Calculated properties

1. cubic MnCo₂Ge (Fm3̄m), substitutional Zn on the Co site, substituted fraction x = 1/16: r2SCAN density of states within about 0.4 eV of the Fermi level 0.324 states/eV per atom, spin polarisation near the Fermi level 46.87 %, net spin moment of the cell 43.01 μB, largest spin moment on one atom 3.372 μB